| formula | space group | system | method | remark | result |
|---|---|---|---|---|---|
| zircon-type YbAsO4 | - | uniaxial strain ∥ [001]: -1.5% | MS0 | 4f levels left out | hole mass (harmonic mean over directions) 2.807 m_e |
| CsBrF6 | R-3m | - | r2SCAN | doubtful | mean electron mass 1.94 electron masses |
| KMnVF6 | P312 | -3% biaxial strain in the (0001) plane | PBEsol | - | volume 16 Å³ per atom |
| MoNi4 | R-3m | - | PBEsol | - | lowest optical phonon at the zone centre (negative if imaginary) 85.16 cm⁻¹ |
| PbCo5 | No. 65 | spin-unpolarized | r2SCAN | - | volume 12 Å³ per atom |
| Ti4Mn2Rh4Au2Al3Ga | Fmm2 | +1.5% uniaxial strain along [010] | HSEsol | - | density of states within about 0.4 eV of the Fermi level 0.259 states/eV per atom |
| pyrite-type PtP2 | No. 205 | - | HSE03 | - | calculated smallest direct gap 1.943 eV |
| Co4Ir2WMo | No. 38 | - | PBEsol | - | volume 12 Å³ per atom |
| PtCo5Mn2 | No. 99 | (110) in-plane biaxial strain of +2% | PBEsol+DMFT | - | largest lasting moment of a d shell in the paramagnet 3.544 μB; largest instantaneous moment of a d shell 3.709 μB |
| lithium niobate-type TiMgO3 | - | - | PBEsol+DMFT | - | largest lasting moment of a d shell in the paramagnet 0.000 μB; largest instantaneous moment of a d shell 1.173 μB |
| Co2MnCrZr2 | No. 63 | - | PBEsol | doubtful | longitudinal speed of sound in a polycrystal 5.820 km/s; transverse speed of sound in a polycrystal 2.976 km/s; elastic Debye temperature 414.1 K |
| Zr2Cr2CN3 | Imm2 | no spin | PBEsol | - | density of states within about 0.4 eV of the Fermi level 0.566 states/eV per atom; energy relative to the ferromagnetic start 11.14 meV per Cr atom |